AuGeP (Cc, no. 9) was studied in r2SCAN+rVV10, where its volume equals 19.7 Å³ per atom.
CrSnS$_2$ (R-3m, no. 166) was studied in r²SCAN, where its magnetic moment equals 0.00 μB per atom.